Calculated properties

Li2BiSbTe4 (P2/m)
functional: r2SCAN shifted to the HSE06 gap + SOC
refractive index at long wavelengths: 4.40
electronic permittivity: 19.4
refractive index at 589 nm: 5.48
birefringence at long wavelengths: 0.435
birefringence at 589 nm: 0.494
onset of direct absorption at 1 per μm: 0.75 eV